[SCAN+rVV10] orthorhombic PbSrO2 [Pmc21, orthorhombic] (remark: doubtful: the cell and its end members may not have kept one structure): mixing energy relative to PbO and SrO in the Pbcm structure = 8.717 meV atom⁻¹